First-principles data

Q: What does DFT-r2SCAN give for Cu2ZnSiTe2Se2 in C2?
A: The powder SHG coefficient is 87.1 pm/V, the largest second-harmonic generation d coefficient for all-parallel polarisations is 146 pm/V and the Miller's ratio is 0.129 pm/V.

Q: What does r2SCAN+rVV10 give for trigonal Sr2CaTe3 (strontium calcium telluride) in P-3m1?
A: The u_rms,∥c(Sr, 298 K) is 0.108 angstrom, the rms thermal displacement of Sr atoms normal to the c axis at 298 K is 0.105 angstrom, the u_rms,∥c(Ca, 298 K) is 0.110 angstrom, the rms thermal displacement of Ca atoms normal to the c axis at 298 K is 0.111 angstrom, the u_rms,∥c(Te, 298 K) is 0.103 angstrom and the rms thermal displacement of Te atoms normal to the c axis at 298 K is 0.103 angstrom.